LAK on r2SCAN geometries gives an O atom (bonded to 1 In and 3 Zn; 3.44 Å from the defect) at an O vacancy (charge 0; the missing O was bonded to 1 Ga and 2 Zn; nearest metals Ga at 1.5 Å, Zn at 1.7 Å, Zn at 2.2 Å, Zn at 3.1 Å and Zn at 3.2 Å) in amorphous InGaZnO_x (In/Ga/Zn molar ratio 1/1/4) (remark: such values missed their lab check; a learned potential made the glass) a quadrupole coupling C_Q of ¹⁷O of 3.37 MHz.

r2SCAN predicts that Sc on the Hf site (Sc_{Hf}) in ferroelectric orthorhombic hafnium dioxide (N↑ − N↓ equivalent to 2 μB at q = +1 and 1 μB at q = 0) (remark: the same atoms are lower as another defect; one charge would lose its carrier to a band; such energies were too low in their lab check) has a vertical emission energy if radiative (electron capture at charge +1) of 4.24 eV and a vertical photoionization energy (hole release from charge +1) of 0.70 eV.

r2SCAN+rVV10 on rescaled r2SCAN geometries gives the H interstitial (Hᵢ) in nickel disilicide (NiSi₂) [Fm3̄m, #225] (a further low-energy position, H adjacent to 1 Ni and 2 Si, 1.39 Å off the closest undisplaced Si site) (remark: not checked against measurements) a relative energy (above r2SCAN's most stable site, which has H next to 8 Si and 6 Ni; without zero-point energy) of 0.22 eV.

r2SCAN + one-dimensional multiphonon theory with HSE06 coupling gives the vacancy–Y complex (v_{O}–Y_{Al}) in corundum (aluminium oxide) (N↑ − N↓ equivalent to 1 μB at q = -1 and 0 μB at q = -2) (remark: the spin is unsure; a lower electronic state was found; such values missed their lab check badly, and real capture can be far faster) a direct multiphonon capture cross-section at 300 K (electron capture at charge -1) of 9.2e-23 cm².

PBEsol (partly with r2SCAN force constants) + T-matrix and Boltzmann transport gives B on the O site (B_{O}) in magnesia (MgO) [Fm3̄m, #225] (neutral defect with 3 unpaired electrons, concentration 1 × 10²⁰ cm⁻³) (remark: the same calculation in r2SCAN missed its lab check; leaves out scattering by the defect's spin or reorientation) a mean phonon-defect scattering rate (2 THz) of 0.091 ns⁻¹, a mean phonon-defect scattering rate (3 THz) of 0.56 ns⁻¹, a mean phonon-defect scattering rate (4 THz) of 2.2 ns⁻¹, a mean phonon-defect scattering rate (6 THz) of 20 ns⁻¹, a mean phonon-defect scattering rate (8 THz) of 130 ns⁻¹ and a mean phonon-defect scattering rate (12 THz) of 140 ns⁻¹.

DLPNO-CCSD(T)/CBS//B3LYP-D4 plus ωB97M-V/SMD solvation with no outer waters and a literature proton hydration energy predicts that the aqueous-phase deprotonation step [Sn(H₂PO₄)(OH)₃(H₂O)₂] → [Sn(HPO₄)(OH)₃(H₂O)₂]⁻ + H⁺ (ligand, in any protonation state: phosphate) (remark: the same calculation in ωB97M-V/SMD missed its lab check; the method's mean absolute error on like measurements is 4.4 log units) has a pKa at 25 °C of 2.7.

detailed balance with unit sticking on r2SCAN+rVV10//rev-vdW-DF2 predicts that CH₃CHCH₂ adsorbate on Al/Cu-terminated η2-CuAl(001) slab (axes b < c < a) (remark: the same calculation in rev-vdW-DF2 missed its lab check on binding energies) has a log10 of the desorption rate constant in s⁻¹ (200 °C) of 4.7, a log10 of the desorption rate constant in s⁻¹ (300 °C) of 6.9 and a log10 of the desorption rate constant in s⁻¹ (400 °C) of 8.5.

r2SCAN gives substitutional Mn on Al sites at the NiAl(110)/3C-SiC(111) interface (Si-terminated SiC) (1 solute per 1.16 nm², 10:14 surface unit cell match, twist angle 10.9°, SiC strain 1.4% and -0.6%) (remark: not checked against measurements; an idealized interface, with no sites tried inside the SiC; may not be fully relaxed) a free-surface segregation energy from a substitutional site in bulk NiAl (negative if bound) (solute on the NiAl fracture surface) of 0.00 eV.

r2SCAN + T-matrix gives Cr on Be's site in wurtzite BeO [P63mc] (charge -1, 5 unpaired electrons) (remark: not checked against measurements; the defect's scattering is probably a little low; a charged defect's resonance can depend on the cell's size; leaves out scattering by the defect's spin or reorientation) a lowest resonant phonon-scattering frequency (sharp or broad, from the scattering phase shifts) of 3.9 THz.

ωB97M-V/SMD//B3LYP-D4 predicts that the aqueous-phase reaction Si(OH)₃-Si(SiH₃)(GeH₃)₂ + F⁻ (Si–Si cleavage, SiGe cluster model) (3 additional explicit H₂O, etchant at 1 mol L⁻¹, associative reaction path) (remark: this method missed its lab check; the change with temperature is unreliable) has a Gibbs energy barrier at 80 °C (largest rise from the reactants or any minimum reached first) of 49.0 kJ/mol and a log10 of the Eyring rate per bond in s⁻¹ (80 °C, 1 mol/L of etchant) of 5.6.

r2SCAN on r2SCAN+rVV10 geometries gives the reaction Si-O + CH3OH → Si-OCH3 + H-O of one molecule with one Si-O bond in HfSiO₄ in the amorphous state (at a 1.66 Å scissile bond chosen as representative, where the attacked silicon has 4 O ligands and the leaving oxygen binds 1 Si and 2 Hf at 100° and 101° to the bond) (remark: barely checked against measurements; a learned potential made the glass; probably about 0.2 eV too low, to judge by coupled cluster on molecules; the search is unsure in glasses with a metal; the highest of 2 saddles; a higher saddle may lie on the way) a transition-state energy (relative to the free gas and the empty glass) of 2.07 eV.

ωB97M-V/SMD//B3LYP-D4 with no outer waters gives [Y(SO₄)₂(H₂O)₇]⁻(aq) (capped square antiprismatic, singlet, ligand bound by 2 sulfuryl O; ligand, in any protonation state: sulfate) a lowest Wiberg bond order from Y to the ligand's sulfuryl O of 0.30, a highest Wiberg bond order from Y to the ligand's sulfuryl O of 0.40, a lowest Wiberg bond order from Y to water of 0.24 and a highest Wiberg bond order from Y to water of 0.34.

RPBE at r2SCAN's lattice gives N on O's site next to a vacancy of Zn in wurtzite ZnO [P63mc] (charge -2, Cs symmetry, local vibrational mode: the highest of 3) (remark: its lab check passed, but had no case like this) a harmonic wavenumber of 655 cm-1.

r2SCAN+rVV10//rev-vdW-DF2 predicts that RhH(CO)₄(ads) on H-precovered Rh(111) with an H areal density of 9.9 × 10^14 cm⁻² (supercell area of 1.01 nm²) (remark: the same calculation in rev-vdW-DF2 missed its lab check on clean surfaces; an adsorbed state may be short-lived; it may split as it lands; a bond is so stretched that an adsorbate may be little more than its pieces; the slab's lower magnetic state isn't used) has a change in adsorption energy from the clean surface (positive if weaker) of 0.42 eV.

PBEsol on HSE06 geometries predicts that the Y–Sc complex (Y_{Zr}–Sc_{Zr}) in m-zirconium oxide (charge -1, spin 1/2, about C1 symmetry, nucleus: Y with 7 O at 2.16 to 2.36 Å, part of the defect, 2.36 Å from the atom with the most spin) (remark: this charge is never the stable one; the isotropic part lacks core polarization) has an isotropic ⁸⁹Y hyperfine coupling a of 3.00 MHz and an axial ⁸⁹Y hyperfine coupling b (A∥ = a + 2b) of 0.06 MHz.

HSE06 gives interstitial hydrogen near the interface between Si₃N₄ and Si(111) (depth 5.8 Å in Si (interface 1), bonded to 2 Si in charge state +1 and to 1 Si in charge state -1) (remark: one site in one model; this method missed its lab check) a transition level above valence band of Si (+1/-1) of 0.84 eV, a transition level below conduction band of Si (+1/-1) of 0.29 eV, a transition level above valence band of amorphous Si3N4 (+1/-1) of 2.29 eV and a transition level below conduction band of amorphous Si3N4 (+1/-1) of 2.16 eV.

TASK gives substitutional Zn on an Hf site near the amorphous HfO₂/amorphous InGa₃Zn₂O₈ interface (interface 1, depth 1.0 Å into a-HfO₂, 5 oxygen neighbors) (remark: one site in one model; involves a charge at which the stack's own anions bond to each other; not converged with the cell's size; the same calculation in HSE06 missed its lab check) an effective correlation energy U (charge -1) of -0.89 eV.

rev-vdW-DF2 predicts that a bilayer of α-In2Se3-type Al2Se3 (fourfold side up) on α-In2Se3-type Al2Se3 (fourfold side down) in AbBcA BcAaB stacking (stacking order: bottom → top, anions: uppercase) (remark: not checked against measurements; sensitive to the choice of valence shells) has an interlayer spacing between the facing atomic planes of 3.179 Å.

HSE06 predicts that interstitial-type O defect near the boundary of non-crystalline Al₂O₃ on non-crystalline In₃GaZn₂O₈ (2.5 Å into the amorphous In3GaZn2O8 from interface 2, bonded to 1 Ga + 2 In + 1 Zn at charge +1, bonded to 3 In + 1 Zn at charge -2) (remark: one site in one model; a metastable level; the glass itself may hold the carrier; not converged with the cell's size; this method missed its lab check; includes rebonding) has a vertical level above valence band of amorphous In3GaZn2O8 (charge -2 to -1) of 0.10 eV, a relaxation energy after the vertical transition (charge -2 to -1) of 1.23 eV and a mass-weighted displacement ΔQ between the charge states (-1/-2) of 16.4 amu^½ Å.

r2SCAN gives Ar at the Σ17 (530)[001] symmetric tilt grain boundary in bcc Mo (substituting for Mo 2.5 Å from the boundary plane, one solute atom per 0.87 nm²) (remark: this method missed its lab check) a segregation energy from a substitutional site in bulk Mo (negative if bound) of -1.50 eV.

RPBE//rev-vdW-DF2 predicts that AlH(CH₃)₂ on the Al/Ir-terminated (110) surface of IrAl at an initial F coverage of 9.8 atoms nm⁻² (supercell area of 1.02 nm²) (remark: the same calculation in rev-vdW-DF2 missed its lab check on clean surfaces; the surface itself rearranges; the layer rearranges into a higher form than its reference, and a lower one may exist; an adsorbed state may be short-lived; it may split as it lands; the layer has a lower arrangement that the search missed; the search may have missed a lower arrangement of the layer; may include a further rebuilding of the surface) has an adsorption energy (negative if bound) of -3.05 eV.

ωB97M-V/C-PCM//B3LYP-D4 predicts that the aqueous cleavage of the Ge-O bond of GeH2(GeH3)-OH (a cluster model of germanium) by OH⁻ (3 additional explicit H₂O, etchant at 1 mol L⁻¹, associative reaction path) (remark: this method missed its lab check; the change with temperature is unreliable) has a log10 of the Eyring rate per bond in s⁻¹ (80 °C, 1 mol/L of etchant) of 6.1.

r2SCAN+rVV10 predicts that the reaction O(surface) + Br2(g) → 2 Br(surface) + 1/2 O2(g) on hexagonal La₂O₃(0001), originally bare, after O-to-Br substitution of 1.7 O per nm² at 2 Br per replaced O (1.20 nm² supercell) (remark: not checked against measurements) has a mean reaction energy (from zero up to this coverage) of -1.42 eV.

r2SCAN+rVV10 gives the band of the O-H stretch of OH bonded to Si (one mode per cell) at the reacting site after the step Hf-O-H* + TiCl4 → Hf-O-TiCl3* + HCl (earlier: HfCl4 binds at O-H and loses Cl as HCl, then H2O replaces the grafted group's Cl with OH, releasing HCl (three times)) on (101)-oriented alpha-cristobalite SiO₂ with 4.9 Q3 Si-OH surface sites per nm² (1.6 nm² surface cell) (remark: such values missed their lab check in r2SCAN+rVV10; the product may have lower forms) a harmonic wavenumber of 3817 cm-1, an anharmonic wavenumber (Morse estimate) of 3630 cm-1 and a harmonic wavenumber with D in place of H of 2780 cm-1.

rev-vdW-DF2 on r2SCAN+rVV10 geometries predicts that the reaction Si-H + HBr → Si-Br + H2 of one molecule with one Si-H bond in hydrogenated amorphous silicon carbonitride (SiCN:H) with 21% H (modelled as Si46N32C26H28) (mean over 3 typical bonds) (remark: the same calculation in r2SCAN+rVV10 missed its lab check on reaction energies; the glass is a bond-switching model; this glass's gap and easiest reactions may be those of defects; many such bonds gave no path) has a reaction energy (from the free gas and the empty glass, with the by-product removed to the gas, negative if favourable) of -0.67 eV.

LC-ωPBE-D3(BJ)/SMD//B3LYP-D4 gives the aqueous cleavage of the Si-O bond of SiF3-OTi(OH)3 (a cluster model of a silicate of Ti) by HF2⁻ (3 further explicit waters, etchant at 1 mol/L, associative path) (remark: this method missed its lab check; includes the metal's uptake of water; the metal may hold too few waters; forms with a further bridge, which can be much lower, were left out) a Gibbs energy of the reactant complex relative to the separated reactants (25 °C) of 3.0 kJ/mol, a Gibbs energy of the first transition state relative to the separated reactants (Si-F forms and H transfer, 25 °C) of 22.4 kJ/mol, a Gibbs energy of the first intermediate relative to the separated reactants (adduct, 25 °C) of -21.1 kJ/mol, a Gibbs energy of the second transition state relative to the separated reactants (Si-F forms, 25 °C) of 9.2 kJ/mol, a Gibbs energy of the second intermediate relative to the separated reactants (adduct, 25 °C) of -47.1 kJ/mol and a Gibbs energy of the third transition state relative to the separated reactants (3 H transfers, 25 °C) of 9.8 kJ/mol.

r2SCAN+rVV10 on rescaled PBEsol geometries predicts that the step along [1-11] on the (110) surface of MoSi2 (C11b structure, unreconstructed, one layer high) (remark: this method missed its lab check; not converged with the slab's thickness or the k-mesh) has a ratio of step energies (this one's per length to that of the step along [1-10]) of 1.76.

binary-encounter-Bethe (BEB) theory on G0W0 levels//ωB97X-D3(BJ) gives gaseous PhCF3 (name: trifluoromethylbenzene) (remark: not checked against measurements) an electron-impact ionization rate coefficient (Maxwellian electrons, kT = 2 eV) of 3.2e-16 m³/s, an electron-impact ionization rate coefficient (Maxwellian electrons, kT = 3 eV) of 2.7e-15 m³/s, an electron-impact ionization rate coefficient (Maxwellian electrons, kT = 5 eV) of 1.8e-14 m³/s and an electron-impact ionization rate coefficient (Maxwellian electrons, kT = 10 eV) of 1e-13 m³/s.

HSE06 on r2SCAN+rVV10 geometries gives a bilayer of GaSe-type GaInS2 (S-Ga-In-S from the bottom) on GaSe-type GaInS2 (S-In-Ga-S from the bottom) in AbbA BccB stacking (sites lettered from the bottom, anions in capitals) (remark: not checked against measurements) a mean electrostatic potential at the upper layer's atoms minus the lower's of 4.1 mV.

LAK on r2SCAN geometries gives an O atom (bonded to 3 Ga; 2.68 Å from the defect) at an O vacancy holding two H (charge +2; as one H on metal and a hydroxyl; the missing O was bonded to 3 Ga; nearest metals Ga at 1.9 Å, Ga at 2.3 Å, Ga at 2.5 Å, Ga at 2.7 Å and Ga at 2.9 Å) in Ga₂O₃ in the amorphous state (remark: such values missed their lab check; a learned potential made the glass) a quadrupole coupling C_Q of ¹⁷O of 5.09 MHz.

harmonic transition-state theory on RPBE//rev-vdW-DF2 gives the dissociation of adsorbed SiH₃Cl into adsorbed SiH₂Cl and adsorbed H on the Si-terminated (011) surface of PtSi (b < a < c setting) precovered with 15.8 Si per nm² (supercell area of 1.58 nm²) (remark: the search may have missed a lower arrangement of the layer) a log10 of the reaction probability per collision from the gas (300 °C) of -10.0.

r2SCAN ΔSCF on r2SCAN+rVV10 geometries gives a Hf atom (in a molecule with no bond to the surface; bonded to 4 N) of intact adsorbed Hf(NMe2)4 on β-Si3N4(0001) with 6.0 NH2 and 6.0 NH per nm² (coverage 0.67 per nm²) (remark: its lab check passed, but had no case like this; its calibration, in a metal, may not carry over; less sure for a transition metal in a compound) a core-level Hf 4f7/2 binding energy (from the vacuum level of the adsorbate-free surface, calibrated to one measured line) of 19.61 eV.